First-principles data

We ran PBE0-D3(BJ)//ωB97X-D3(BJ) on the gas-phase ligand exchange Ir(acac)(cod) + Al(CH3)2Cl → Ir(cod)Cl + Al(acac)(CH3)2 (acac: acetylacetonate, cod: 1,5-cyclooctadiene) (remark: not checked against measurements; one step's saddle wasn't found in DFT) and found that its TS enthalpy at 298 K relative to separated reactants (singlet pathway, step 2 of 2) is -82.3 kJ mol⁻¹.